LAK on r2SCAN geometries run on a-InGaZnO4 model prepared by cooling at 3 K/ps, O atom (bonded to 1 In, 1 Ga and 1 Zn at 1.82 to 2.28 Å), undefected host, quenched structure no. 8 (remark: such values missed their lab check; a learned potential made the glass; the sign means little, as η is near 1) finished: ¹⁷O quadrupole coupling constant (C_Q) = -3.43 MHz